DFT results

L11 CuNi in R-3m, #166; PBEsol; energy of formation: 0.01 eV per atom
Ge3Sn in P-3m1, #164; MACE-MPA-0 (machine-learned potential); energy of formation: 0.04 eV per atom
Hf4N3 in I4/mmm, #139, neutral N vacancy (site 1 of 2), 35-atom cell; r2SCAN; density of states within about 0.4 eV of the Fermi level: 0.424 states/eV per atom
TiZrN2 in C2/m, #12, Hf substituting for Zr (site 2 of 2), 16.7% Hf; r2SCAN; density of states within about 0.4 eV of the Fermi level: 0.385 states/eV per atom
GeSiC2 in R3m; PBEsol; lattice constant a: 3.164 Å; lattice constant c: 15.51 Å; density: 4.621 g/cm³; mean distance to the nearest neighbour: 1.909 Å; mean distance from Ge to its 4 nearest neighbours: 1.965 Å
Cd2HfTiO6 in R3; PBEsol; bulk modulus: 179 GPa
Y2HfZrO7 in Imma; PBE; mean electron mass: 0.70 electron masses
InAuO2 in R-3m, #166, neutral O vacancy, 28-atom cell, from the pure elements; LDA (remark: doubtful: it includes the strain energy of another functional's geometry); defect formation energy: 3.19 eV
NbTi4N5 in R-3m, #166, neutral Nb-on-Ti antisite defect (site 2 of 2), 40-atom cell, from the pure elements; PBEsol; defect formation energy: 1.45 eV
Al2NiCo in P4/mmm, #123; PBEsol; lattice constant a: 2.820 Å; lattice constant c: 5.775 Å
Ba2LaNbO6 in C2/m, (010) surface, 6.1 Å film; AM05 (remark: doubtful: it includes the strain energy of another functional's geometry); surface energy: 0.88 J/m²
Al4NiPt3 in R3, #146, Co substituting for Ni, 1 in 4; r2SCAN (remark: doubtful); density of states within about 0.4 eV of the Fermi level: 0.262 states/eV per atom
ScLa3Ge3 in P-6m2, #187, Zr substituting for Sc, 1 in 4; PBE; density of states within about 0.4 eV of the Fermi level: 0.722 states/eV per atom
WGeSi in I4mm, #107, (100) slab, 8.1 Å film; PBE; work function: 4.83 eV
Zn6SeTe5 in P3m1, #156, Sb substituting for Te (site 4 of 5), 6.67% Sb; PBE (remark: doubtful); net spin moment of the cell: 0.415 μB; largest spin moment on one atom: 0.059 μB
NbTaLi2O6 in Amm2, #38, (010) slab, 13.1 Å film; PBE; electron affinity: 4.16 eV